Calculated properties

When cubic Ru-Cu compound RuCu in No. 221 (at 12 gigapascals) is calculated with PW91, the computed energy gap is 0.00 eV.
When rhombohedral In₂GaAl₂N₅ (indium gallium aluminum nitride) in No. 160 is calculated with DFT-PBEsol, the length of lattice vector a is 3.277 Å, the lattice constant c is 40.59 Å, the calculated density is 5.587 g cm⁻³ and the mean nearest-neighbour distance is 1.944 Å.
When monoclinic TaNbO₅ (tantalum niobium oxide) in No. 11 (-3.6% uniaxial deformation along [010]) is calculated with RPBE, the computed direct band gap is 2.918 eV.
When trigonal ScGe₂InTe₅ in No. 156 (at 4 gigapascals) is calculated with rev-vdW-DF2, the ΔV/V_0 is -8.708 %.
When a 2D sheet of HfZr₃Se₆S₂ is calculated with DFT-r2SCAN, the CBM depth below vacuum is 5.22 eV.
We ran PBE+D3(BJ) on hexagonal ordered W₀.₅Mo₀.₅Se₂ in No. 187 ((0001) biaxial strain, ε = +1%) and found that its harmonic average of the effective mass of holes over crystal directions is 0.820 m₀, its energy difference ΔE with respect to the unstrained lattice is 2.609 meV/atom and its mean in-plane stress σ_∥ (positive = tensile) is 2.184 GPa.
When trigonal W₂PtS₆ (tungsten platinum sulfide) in No. 156 is calculated with PBE+D3(BJ), the enthalpy of formation is -0.55 eV/atom.
When monoclinic TaSbO₅ in No. 6 is calculated with DFT-PBE, the mean atomic volume is 14.1 Å3/atom.